CH3 on the Al/Co-terminated (110) surface of CoAl at an initial Cl coverage of 6.6 atoms nm⁻², A = 0.91 nm² by r2SCAN+rVV10//rev-vdW-DF2 (remark: the same calculation in rev-vdW-DF2 missed its lab check on clean surfaces; the slab's lower magnetic state isn't used) -> adsorption energy E_ads (negative = bound) -1.47 eV, E_ads − E_ads(clean surface), positive if weaker 0.84 eV
SiH2Cl2 adsorbed on a bare TaC(100) slab, undissociated, 0.78 molecules/nm² by r2SCAN+rVV10 (remark: this method missed its lab check; at best metastable, as a reacted form is lower in r2SCAN+rVV10) -> adsorption energy (negative if bound) -1.90 eV
octafluorocyclobutane adsorbed on hydroxylated β-Ga2O3(010), with 5.8 terminal OH and 5.8 bridging OH per nm², coverage 0.73 per nm², intact by HSE06-D3//r2SCAN+rVV10 (remark: not checked against measurements) -> adsorption energy (negative if bound) -0.38 eV
CH3 adsorbed on Al-terminated Al3Ti(110) precovered with 10.7 C per nm², 1.4 nm² cell by rev-vdW-DF2 (remark: this method missed its lab check on clean surfaces; the surface itself rearranges; the layer rearranges into a lower form than its reference; the layer has a lower arrangement that the search missed; may include a further rebuilding of the surface) -> adsorption energy E_ads (negative = bound) -2.96 eV, E_ads − E_ads(clean surface), positive if weaker -1.02 eV